Crystal & System & Theory & Scissile S–H bond distance [Å] & S-H Mayer bond order (bond broken by the reaction) & r(Mo–S) for the bond made in the reaction [Å] & Mayer bond order of the Mo–S bond formed in the reaction & r(Mo–H) for the bond made in the reaction [Å] & Mayer bond order of the Mo–H bond formed in the reaction \\
\hline
the reactant complex of the gas-phase oxidative addition MoCl4 + H2S → MoH(SH)Cl4 & triplet & ωB97X-D3(BJ) & 1.34 & 0.95 & 2.61 & 0.51 & 3.13 & 0.00 \\